Simulation summary

| Crystal | Space group | Case | Functional | Result |
|---|---|---|---|---|
| NbVC | P3m1 | - | GGA-PBEsol | density of states N(E) averaged over approximately E$_{F}$ ± 0.2 eV 0.593 states/eV per atom |
| (010) monoclinic KO$_{3}$Cl surface | - | thickness t = 11.2 Å | GGA-PBEsol | E$_{vac}$ − E$_{CBM}$ 1.67 eV |